Calculated properties

PBEsol on HSE06 geometries gives the complex formed by a N monovacancy and Al incorporated on the Si sublattice in β-Si$_3$N$_4$ (charge +1, spin 1/2, on the N site with 3 Si at a mean 1.73 Å, about Cs symmetry, nucleus: Si with 3 N at 1.69 Å, with the most spin, mean of 2 alike) (remark: this charge is never the stable one; the isotropic part lacks core polarization) a ²⁹Si isotropic hf coupling (A$_{xx}$ + A$_{yy}$ + A$_{zz}$)/3 of -155 MHz and an axial spin-dipolar term b of the ²⁹Si A-tensor (A∥ = a$_{iso}$ + 2b) of -18.3 MHz. r²SCAN on HSE06 geometries predicts that In on Si's site next to interstitial Fe in diamond cubic Si [Fd-3m] (charge +1, spin 2, about Cs symmetry, nucleus: Si with 3 Si at 2.34 to 2.38 Å, 1 Fe at 2.41 Å and 1 In at 2.65 Å, 2.41 Å from the atom with the most spin, mean of 2 alike) (remark: the isotropic part lacks core polarization) has a ²⁹Si isotropic hf coupling (A$_{xx}$ + A$_{yy}$ + A$_{zz}$)/3 of -5.07 MHz and an axial spin-dipolar term b of the ²⁹Si A-tensor (A∥ = a$_{iso}$ + 2b) of -3.38 MHz. DD-PBE0 on HSE06 geometries gives the complex formed by a Si monovacancy and N incorporated on the C sublattice in 4H-SiC [P6$_3$mc] (4H polytype, charge -1, spin 1, on the hexagonal site of C and the quasi-cubic site of Si, about Cs symmetry, nucleus: Si with 4 C at 1.84 to 1.90 Å, 1.84 Å from the atom with the most spin, mean of 2 alike) (remark: the isotropic part lacks core polarization) a ²⁹Si isotropic hf coupling (A$_{xx}$ + A$_{yy}$ + A$_{zz}$)/3 of 10.1 MHz and an axial spin-dipolar term b of the ²⁹Si A-tensor (A∥ = a$_{iso}$ + 2b) of -0.69 MHz. PBEsol on HSE06 geometries gives Sn on Si's site in α-quartz SiO2 [P3221] (charge -1, spin 1/2, about C1 symmetry, nucleus: Si with 4 O at 1.57 to 1.63 Å, 3.37 Å from the atom with the most spin) (remark: a lower, rearranged state exists; the isotropic part lacks core polarization) a ²⁹Si isotropic hf coupling (A$_{xx}$ + A$_{yy}$ + A$_{zz}$)/3 of -19.7 MHz and an axial spin-dipolar term b of the ²⁹Si A-tensor (A∥ = a$_{iso}$ + 2b) of -0.90 MHz.